Task: estimate the BEEF-vdW result for a neutral Hf interstitial in HfCuGeSi (P4/nmm) (32-atom cell, from the pure elements) (remark: doubtful: it includes the strain energy of another functional's geometry).
Answer: E_form 3.84 eV